Calculated properties

Q: What does r2SCAN give for the (0 1 3) surface plane of orthorhombic TiNiSi [Pnma] (no spin)?
A: The E_vac − EF is 4.41 eV.

Q: What does r2SCAN give for the (2 0 1) surface plane of MgBeSi2 [P42/nmc]?
A: The E_vac − EF is 3.61 eV.

Q: What does r2SCAN give for the (1 1 0) surface plane of BaSrRuNbO6 [F-43m]?
A: The E_vac − EF is 4.20 eV.

Task: estimate the r2SCAN result for the (1 1 3) surface plane of MgNi3Pd4 [P4/mmm].
Answer: E_vac − EF 4.52 eV